We ran r2SCAN+rVV10 on a free-standing (111) film of 4 cation layers cut from brookite (Pbca) TiO2 (indexed on a 9.2 × 5.4 × 5.1 Å cell, with 7 H2O taken up on each face per 74 Å² cell) (remark: not checked against measurements; these methods wrongly put other TiO2 phases below rutile) and found that its energy relative to the bulk rutile (P42/mnm) phase and free H2O at 0 K is -148.2 meV per cation and its energy of the crystal that it was cut from relative to the bulk rutile (P42/mnm) phase is -15.8 meV per cation.